Simulation summary

Crystal & Symmetry & Theory & Remark & ΔE$_{f}$ [eV atom⁻¹] \\
\hline
Be1 Br1 I3 Na2 & Cm & PBEsol & - & -1.19 \\
Cd1 Ge2 Se1 Te2 & P3m1 & PET-OMat-S (machine-learned potential) & doubtful: it includes the strain energy of another functional's geometry & -0.20 \\